Simulation summary

Sb substituting for Sn in SnGe4C in P3m1 (1 in 4) was studied in MS2 (remark: doubtful: it includes the strain energy of another functional's geometry), where its ΔE_sub equals 0.15 eV. tetragonal silver gallium disulfide(110) surface (film thickness 5.9 Å) was studied in AM05, where its ionization potential (IP) equals 5.83 eV. HfN3TiV in Imm2, no. 44 was studied in DFT (PBE), where its length of lattice vector a equals 3.060 Å, its unit-cell parameter b equals 4.351 Å, its c lattice constant equals 9.178 Å, its density ρ equals 8.679 g cm⁻³, its avg. NN distance r_NN equals 2.125 Å and its smallest interatomic separation equals 2.097 Å. Within PET-OMat-S (machine-learned potential), IrNiPdRuSi8 in P2/m, no. 10 is found to have a G_VRH of 32.52 GPa, a Hill-averaged Young's modulus of 91.07 GPa, a maximum zone-centre vibrational frequency of the computational cell of 381.7 cm⁻¹, a formation energy referenced to the P2/m phases of Ru2IrNiSi8 and Pd2IrNiSi8 of -10.09 meV/atom, a Voigt-Reuss-Hill Poisson ratio ν_VRH of 0.400 and a polycrystalline longitudinal elastic wave velocity v_l of 5.590 km/s. Within r2SCAN meta-GGA, a neutral Ga antisite on the Sc site in C3Ga3Sc in P63/mmc, no. 194 (supercell size: 56 atoms) is found to have a calculated energy gap between occupied and unoccupied states of 0.164 eV. Al2InO6Sc in R3, no. 146 was studied in revPBE, where its formation energy referenced to the R3c phases of ScAlO3 and InAlO3 equals 4.152 meV/atom. Within DFT-LDA, Ag5InSnSb in Pmm2 is found to have a N(E) within ~0.4 eV of E_F of 0.293 states/eV per atom. Within DFT-LDA, NiPdSi2(010) surface in Pmn21, no. 31 (film thickness 16.1 Å) is found to have a work function of 5.02 eV.